| Crystal | Space group | Theory | Remark | net magnetization [μB per atom] |
|---|---|---|---|---|
| K2AgAlSbAs | C2/m | r2SCAN | - | 0.00 |
| HoCu3CrTi3O12 | P1 | r²SCAN+U | 4f moments left out | 0.00 |
| LiMgTi2TaC2O3 | P21/m | r2SCAN | - | 0.00 |
| YCu2Zn | P63/mmc | r2SCAN | - | 0.00 |
| Na3Li29Cu10Al22 | I-43m | r2SCAN | - | 0.00 |
| Sc3Os2IrGe2B | Amm2 | r2SCAN | - | 0.00 |
| Sc2TcAg | P4/mmm | r2SCAN | - | 0.00 |
| AgCdAlTe3 | C2221 | r2SCAN | - | 0.00 |
| monoclinic double perovskite La2MgHfO6 | - | HSE06 | - | 0.00 |
| ordered Mg0.5Zn0.5Sb2 | P41 | r2SCAN | - | 0.00 |
| stibiocolumbite (NbSbO4) | - | r2SCAN | - | 0.00 |
| Zn6GeO8 | P-42m | r2SCAN | - | 0.00 |